Computed values

model Mo native-oxide surface (amorphous MoO3, 4.1 OH sites/nm²) with respect to amorphous HfO2 (6.7 OH sites/nm²), initial uptake of MoO2Cl2 after the inhibitor butylphosphonic acid (100 Pa; a layer with a one-molecule gap in each cell wherever it stays), precursor at 10 Pa
functional: transition-state theory on HSE06-D3(BJ)//r2SCAN+rVV10 (no better than guessing on published processes)
remark: r2SCAN+rVV10 missed its lab check on sticking probabilities; first steps on ideal surfaces, not a film's selectivity; one patch of a glass that a learned potential made; the limits are for a further step that takes 1 s or no time; this approach missed its lab check on selectivity; uptake on HfO2 is rough; uptake on oxidised Mo is rough
lower limit of log10 of the uptake rate on oxidised Mo over that on HfO2 at 250 °C: -4.4
lower limit of log10 of the uptake rate on oxidised Mo over that on HfO2 at 400 °C: -4.5
lower limit of log10 of the uptake rate on oxidised Mo over that on HfO2 at 550 °C: -4.4
log10 of the oxidized-Mo/HfO2 uptake rate ratio, upper limit, at 250 °C: -2.5
log10 of the oxidized-Mo/HfO2 uptake rate ratio, upper limit, at 400 °C: -2.0
log10 of the oxidized-Mo/HfO2 uptake rate ratio, upper limit, at 550 °C: -1.6